Relaxed structures from a DFT study of Al(CH3CH(CH2)CH3)F adsorbed on Al-terminated D023-ZrAl3(110)

They can include metastable forms and reference structures, such as a clean host or a free molecule. Learned potentials proposed many of the starting structures, and made any amorphous part.

A slab (Al67C4FH9Zr18), relaxed in rev-vdW-DF2 with the first 48 atoms held:
99
Lattice="12.1265 0 0 -0.2084 12.1247 0 0 0 27.5" pbc="T T F"
Al 6.063 0 6
Al 0.993 1.01 6
Al 8.05 2.021 6
Al 2.979 3.031 6
Al 10.036 4.042 6
Al 4.966 5.052 6
Al -0.104 6.062 6
Al 6.952 7.073 6
Al 1.882 8.083 6
Al 8.938 9.094 6
Al 3.869 10.104 6
Al 10.925 11.114 6
Al 3.529 0.505 7.417
Zr 10.662 1.439 7.417
Zr 5.437 2.602 7.417
Al 0.444 3.537 7.417
Al 7.502 4.546 7.417
Zr 2.508 5.481 7.417
Zr 9.41 6.644 7.417
Al 4.416 7.579 7.417
Al 11.474 8.588 7.417
Zr 6.481 9.523 7.417
Zr 1.256 10.685 7.417
Al 8.389 11.62 7.417
Al 6.063 0 8.834
Al 0.993 1.01 8.834
Al 8.05 2.021 8.834
Al 2.979 3.031 8.834
Al 10.036 4.042 8.834
Al 4.966 5.052 8.834
Al -0.104 6.062 8.834
Al 6.952 7.073 8.834
Al 1.882 8.083 8.834
Al 8.938 9.094 8.834
Al 3.869 10.104 8.834
Al 10.925 11.114 8.834
Zr 3.451 0.581 10.25
Al 10.584 1.516 10.25
Al 5.515 2.525 10.25
Zr 0.522 3.46 10.25
Zr 7.423 4.623 10.25
Al 2.43 5.558 10.25
Al 9.488 6.567 10.25
Zr 4.495 7.502 10.25
Zr 11.396 8.665 10.25
Al 6.403 9.599 10.25
Al 1.334 10.608 10.25
Zr 8.467 11.543 10.25
Al 6.061 0 11.585
Al 8.05 2.027 11.577
Al 10.046 4.044 11.618
Al 12.021 6.059 11.577
Al 1.884 8.083 11.582
Al 3.871 10.106 11.585
Al 1.004 1.029 11.723
Al 2.965 3.019 11.724
Al 4.978 5.064 11.72
Al 6.935 7.048 11.742
Al 8.949 9.107 11.715
Al 10.911 11.104 11.716
Zr 5.438 2.591 13.05
Zr 1.268 10.684 13.05
Zr 10.644 1.443 13.056
Zr 2.505 5.492 13.059
Zr 9.443 6.634 13.059
Zr 6.483 9.518 13.062
Al 7.467 4.57 13.325
Al 3.46 0.571 13.422
Al 0.466 3.501 13.431
Al 4.484 7.51 13.407
Al 11.417 8.68 13.36
Al 8.442 11.562 13.38
Al 8.026 1.972 14.222
Al -0.064 6.11 14.212
Al 1.893 8.095 14.233
Al 3.871 10.102 14.24
Al 5.845 12.115 14.238
Al 9.986 3.937 14.368
Al 0.992 1.029 14.548
Al 2.961 3.028 14.549
Al 8.922 9.131 14.535
Al 10.911 11.111 14.543
Al 5.007 5.061 14.556
Al 6.959 7.062 14.59
Al 9.609 6.346 15.85
F 9.724 4.489 16.137
H 11.982 8.273 16.647
H 0.061 5.732 17.184
C 9.697 7.044 17.707
C 11.825 8.421 17.732
H 9.136 7.994 17.767
H 11.251 9.353 17.855
C 11.938 5.957 18.239
H 0.688 8.566 18.193
H 9.113 6.31 18.297
C 11.09 7.226 18.341
H 11.41 5.08 18.645
H 0.765 6.067 18.777
H 10.947 7.441 19.418

A slab (Al67C4FH9Zr18), relaxed in rev-vdW-DF2 with the first 48 atoms held:
99
Lattice="12.1265 0 0 -0.2084 12.1247 0 0 0 27.5" pbc="T T F"
Al 6.063 0 6
Al 0.993 1.01 6
Al 8.05 2.021 6
Al 2.979 3.031 6
Al 10.036 4.042 6
Al 4.966 5.052 6
Al -0.104 6.062 6
Al 6.952 7.073 6
Al 1.882 8.083 6
Al 8.938 9.094 6
Al 3.869 10.104 6
Al 10.925 11.114 6
Al 3.529 0.505 7.417
Zr 10.662 1.439 7.417
Zr 5.437 2.602 7.417
Al 0.444 3.537 7.417
Al 7.502 4.546 7.417
Zr 2.508 5.481 7.417
Zr 9.41 6.644 7.417
Al 4.416 7.579 7.417
Al 11.474 8.588 7.417
Zr 6.481 9.523 7.417
Zr 1.256 10.685 7.417
Al 8.389 11.62 7.417
Al 6.063 0 8.834
Al 0.993 1.01 8.834
Al 8.05 2.021 8.834
Al 2.979 3.031 8.834
Al 10.036 4.042 8.834
Al 4.966 5.052 8.834
Al -0.104 6.062 8.834
Al 6.952 7.073 8.834
Al 1.882 8.083 8.834
Al 8.938 9.094 8.834
Al 3.869 10.104 8.834
Al 10.925 11.114 8.834
Zr 3.451 0.581 10.25
Al 10.584 1.516 10.25
Al 5.515 2.525 10.25
Zr 0.522 3.46 10.25
Zr 7.423 4.623 10.25
Al 2.43 5.558 10.25
Al 9.488 6.567 10.25
Zr 4.495 7.502 10.25
Zr 11.396 8.665 10.25
Al 6.403 9.599 10.25
Al 1.334 10.608 10.25
Zr 8.467 11.543 10.25
Al 6.06 0 11.585
Al 8.049 2.028 11.575
Al 10.046 4.045 11.615
Al 12.021 6.058 11.586
Al 1.884 8.081 11.585
Al 3.87 10.105 11.585
Al 1.006 1.03 11.722
Al 2.965 3.019 11.724
Al 4.977 5.065 11.721
Al 6.935 7.047 11.74
Al 8.947 9.104 11.708
Al 10.914 11.105 11.709
Zr 5.438 2.591 13.049
Zr 1.269 10.685 13.047
Zr 10.644 1.443 13.05
Zr 2.504 5.491 13.061
Zr 9.442 6.634 13.069
Zr 6.48 9.519 13.059
Al 7.465 4.571 13.335
Al 3.461 0.57 13.419
Al 0.467 3.501 13.425
Al 4.478 7.513 13.402
Al 11.419 8.68 13.358
Al 8.443 11.56 13.388
Al 8.025 1.968 14.219
Al -0.062 6.11 14.228
Al 1.891 8.096 14.239
Al 3.87 10.103 14.241
Al 5.844 12.115 14.237
Al 9.991 3.922 14.362
Al 0.993 1.03 14.545
Al 2.96 3.025 14.547
Al 8.921 9.126 14.522
Al 10.915 11.117 14.523
Al 5.004 5.062 14.554
Al 6.947 7.068 14.582
Al 9.589 6.294 15.85
F 9.736 4.452 16.145
H 11.666 8.476 16.644
H 9.273 9.063 17.102
C 11.332 8.804 17.643
C 9.566 6.999 17.697
H 11.542 9.883 17.726
C 9.852 8.497 17.872
H 8.554 6.76 18.081
H 10.264 6.408 18.319
H 11.951 8.281 18.391
C 9.39 9.019 19.236
H 9.582 10.099 19.338
H 8.314 8.847 19.383
H 9.928 8.5 20.045

A slab (Al67C4FH9Zr18), relaxed in rev-vdW-DF2 with the first 48 atoms held:
99
Lattice="12.1265 0 0 -0.2084 12.1247 0 0 0 27.5" pbc="T T F"
Al 6.063 0 6
Al 0.993 1.01 6
Al 8.05 2.021 6
Al 2.979 3.031 6
Al 10.036 4.042 6
Al 4.966 5.052 6
Al -0.104 6.062 6
Al 6.952 7.073 6
Al 1.882 8.083 6
Al 8.938 9.094 6
Al 3.869 10.104 6
Al 10.925 11.114 6
Al 3.529 0.505 7.417
Zr 10.662 1.439 7.417
Zr 5.437 2.602 7.417
Al 0.444 3.537 7.417
Al 7.502 4.546 7.417
Zr 2.508 5.481 7.417
Zr 9.41 6.644 7.417
Al 4.416 7.579 7.417
Al 11.474 8.588 7.417
Zr 6.481 9.523 7.417
Zr 1.256 10.685 7.417
Al 8.389 11.62 7.417
Al 6.063 0 8.834
Al 0.993 1.01 8.834
Al 8.05 2.021 8.834
Al 2.979 3.031 8.834
Al 10.036 4.042 8.834
Al 4.966 5.052 8.834
Al -0.104 6.062 8.834
Al 6.952 7.073 8.834
Al 1.882 8.083 8.834
Al 8.938 9.094 8.834
Al 3.869 10.104 8.834
Al 10.925 11.114 8.834
Zr 3.451 0.581 10.25
Al 10.584 1.516 10.25
Al 5.515 2.525 10.25
Zr 0.522 3.46 10.25
Zr 7.423 4.623 10.25
Al 2.43 5.558 10.25
Al 9.488 6.567 10.25
Zr 4.495 7.502 10.25
Zr 11.396 8.665 10.25
Al 6.403 9.599 10.25
Al 1.334 10.608 10.25
Zr 8.467 11.543 10.25
Al 6.061 0 11.585
Al 8.049 2.028 11.575
Al 10.046 4.045 11.616
Al 12.021 6.058 11.585
Al 1.883 8.082 11.584
Al 3.871 10.105 11.585
Al 1.006 1.03 11.722
Al 2.965 3.019 11.723
Al 4.978 5.065 11.721
Al 6.936 7.047 11.741
Al 8.948 9.104 11.71
Al 10.914 11.105 11.71
Zr 5.438 2.591 13.049
Zr 1.269 10.685 13.047
Zr 10.644 1.442 13.051
Zr 2.506 5.491 13.061
Zr 9.443 6.633 13.069
Zr 6.482 9.518 13.06
Al 7.466 4.571 13.334
Al 3.461 0.57 13.419
Al 0.468 3.501 13.425
Al 4.48 7.512 13.403
Al 11.42 8.679 13.356
Al 8.444 11.559 13.388
Al 8.025 1.968 14.219
Al -0.06 6.109 14.226
Al 1.893 8.096 14.237
Al 3.871 10.103 14.241
Al 5.845 12.115 14.237
Al 9.99 3.924 14.363
Al 0.994 1.029 14.545
Al 2.961 3.025 14.547
Al 8.923 9.126 14.527
Al 10.916 11.115 14.526
Al 5.005 5.062 14.555
Al 6.951 7.067 14.585
Al 9.605 6.301 15.854
F 9.736 4.455 16.143
H 11.716 8.45 16.595
H 9.366 9.074 17.189
C 11.441 8.746 17.622
C 9.63 6.987 17.709
H 11.688 9.813 17.737
C 9.965 8.471 17.912
H 8.62 6.77 18.11
H 10.323 6.363 18.304
H -0.046 8.174 18.316
C 9.589 8.959 19.314
H 9.813 10.029 19.442
H 8.518 8.807 19.514
H 10.156 8.4 20.077

A slab (Al67C4FH9Zr18), relaxed in rev-vdW-DF2 with the first 48 atoms held:
99
Lattice="12.1265 0 0 -0.2084 12.1247 0 0 0 27.5" pbc="T T F"
Al 6.063 0 6
Al 0.993 1.01 6
Al 8.05 2.021 6
Al 2.979 3.031 6
Al 10.036 4.042 6
Al 4.966 5.052 6
Al -0.104 6.062 6
Al 6.952 7.073 6
Al 1.882 8.083 6
Al 8.938 9.094 6
Al 3.869 10.104 6
Al 10.925 11.114 6
Al 3.529 0.505 7.417
Zr 10.662 1.439 7.417
Zr 5.437 2.602 7.417
Al 0.444 3.537 7.417
Al 7.502 4.546 7.417
Zr 2.508 5.481 7.417
Zr 9.41 6.644 7.417
Al 4.416 7.579 7.417
Al 11.474 8.588 7.417
Zr 6.481 9.523 7.417
Zr 1.256 10.685 7.417
Al 8.389 11.62 7.417
Al 6.063 0 8.834
Al 0.993 1.01 8.834
Al 8.05 2.021 8.834
Al 2.979 3.031 8.834
Al 10.036 4.042 8.834
Al 4.966 5.052 8.834
Al -0.104 6.062 8.834
Al 6.952 7.073 8.834
Al 1.882 8.083 8.834
Al 8.938 9.094 8.834
Al 3.869 10.104 8.834
Al 10.925 11.114 8.834
Zr 3.451 0.581 10.25
Al 10.584 1.516 10.25
Al 5.515 2.525 10.25
Zr 0.522 3.46 10.25
Zr 7.423 4.623 10.25
Al 2.43 5.558 10.25
Al 9.488 6.567 10.25
Zr 4.495 7.502 10.25
Zr 11.396 8.665 10.25
Al 6.403 9.599 10.25
Al 1.334 10.608 10.25
Zr 8.467 11.543 10.25
Al 6.061 0 11.585
Al 8.05 2.027 11.576
Al 10.046 4.044 11.618
Al 12.021 6.059 11.578
Al 1.884 8.083 11.583
Al 3.87 10.106 11.585
Al 1.004 1.029 11.723
Al 2.965 3.019 11.724
Al 4.977 5.064 11.72
Al 6.935 7.048 11.742
Al 8.949 9.107 11.715
Al 10.912 11.104 11.716
Zr 5.438 2.591 13.05
Zr 1.267 10.684 13.05
Zr 10.644 1.442 13.055
Zr 2.505 5.491 13.059
Zr 9.442 6.633 13.059
Zr 6.482 9.518 13.062
Al 7.468 4.569 13.326
Al 3.46 0.571 13.422
Al 0.466 3.501 13.431
Al 4.483 7.51 13.407
Al 11.416 8.68 13.36
Al 8.442 11.562 13.38
Al 8.026 1.971 14.222
Al -0.064 6.11 14.213
Al 1.893 8.095 14.234
Al 3.871 10.102 14.24
Al 5.845 12.115 14.237
Al 9.987 3.936 14.367
Al 0.992 1.029 14.548
Al 2.961 3.028 14.549
Al 8.922 9.131 14.534
Al 10.911 11.11 14.542
Al 5.007 5.061 14.556
Al 6.958 7.062 14.59
Al 9.603 6.341 15.851
F 9.729 4.485 16.137
H 11.938 8.309 16.642
H 0.067 5.777 17.183
C 9.679 7.033 17.711
C 11.775 8.46 17.726
H 9.093 7.968 17.777
H 11.177 9.377 17.844
C 11.946 6 18.239
H 0.633 8.632 18.188
H 9.118 6.281 18.3
C 11.069 7.25 18.341
H 11.441 5.113 18.651
H 0.774 6.135 18.771
H 10.925 7.465 19.418

A slab (Al67C4FH9Zr18), relaxed in rev-vdW-DF2 with the first 48 atoms held:
99
Lattice="12.1265 0 0 -0.2084 12.1247 0 0 0 27.5" pbc="T T F"
Al 6.063 0 6
Al 0.993 1.01 6
Al 8.05 2.021 6
Al 2.979 3.031 6
Al 10.036 4.042 6
Al 4.966 5.052 6
Al -0.104 6.062 6
Al 6.952 7.073 6
Al 1.882 8.083 6
Al 8.938 9.094 6
Al 3.869 10.104 6
Al 10.925 11.114 6
Al 3.529 0.505 7.417
Zr 10.662 1.439 7.417
Zr 5.437 2.602 7.417
Al 0.444 3.537 7.417
Al 7.502 4.546 7.417
Zr 2.508 5.481 7.417
Zr 9.41 6.644 7.417
Al 4.416 7.579 7.417
Al 11.474 8.588 7.417
Zr 6.481 9.523 7.417
Zr 1.256 10.685 7.417
Al 8.389 11.62 7.417
Al 6.063 0 8.834
Al 0.993 1.01 8.834
Al 8.05 2.021 8.834
Al 2.979 3.031 8.834
Al 10.036 4.042 8.834
Al 4.966 5.052 8.834
Al -0.104 6.062 8.834
Al 6.952 7.073 8.834
Al 1.882 8.083 8.834
Al 8.938 9.094 8.834
Al 3.869 10.104 8.834
Al 10.925 11.114 8.834
Zr 3.451 0.581 10.25
Al 10.584 1.516 10.25
Al 5.515 2.525 10.25
Zr 0.522 3.46 10.25
Zr 7.423 4.623 10.25
Al 2.43 5.558 10.25
Al 9.488 6.567 10.25
Zr 4.495 7.502 10.25
Zr 11.396 8.665 10.25
Al 6.403 9.599 10.25
Al 1.334 10.608 10.25
Zr 8.467 11.543 10.25
Al 6.067 0.002 11.571
Al 8.048 2.011 11.619
Al 10.03 4.041 11.577
Al -0.104 6.065 11.585
Al 1.88 8.081 11.586
Al 3.869 10.101 11.585
Al 1.004 1.025 11.719
Al 2.966 3.021 11.714
Al 4.991 5.071 11.743
Al 6.94 7.061 11.72
Al 8.951 9.109 11.724
Al 10.908 11.104 11.724
Zr 9.421 6.643 13.05
Zr 10.658 1.457 13.057
Zr 5.449 2.571 13.055
Zr 2.513 5.48 13.062
Zr 6.471 9.525 13.058
Zr 1.258 10.675 13.052
Al 7.479 4.579 13.322
Al 3.435 0.565 13.374
Al 0.5 3.485 13.378
Al 4.487 7.513 13.407
Al 11.407 8.656 13.423
Al 8.428 11.597 13.434
Al 10.084 4.066 14.223
Al -0.095 6.073 14.238
Al 1.885 8.081 14.241
Al 3.858 10.094 14.236
Al 5.811 12.085 14.199
Al 8.151 2.072 14.373
Al 2.938 3.051 14.534
Al 8.941 9.11 14.55
Al 10.907 11.114 14.549
Al 0.995 1.026 14.55
Al 4.977 5.045 14.594
Al 6.944 7.031 14.556
Al 5.746 2.423 15.836
F 7.586 2.332 16.154
H 3.924 0.251 16.782
H 6.18 11.887 17.09
C 4.86 2.046 17.564
H 3.966 2.693 17.636
C 4.438 0.568 17.715
C 5.449 11.789 17.913
H 5.162 10.727 17.968
H 5.515 2.334 18.408
H 2.538 0.992 18.705
H 5.975 12.052 18.845
C 3.44 0.381 18.863
H 2.919 11.454 18.955
H 3.892 0.687 19.82
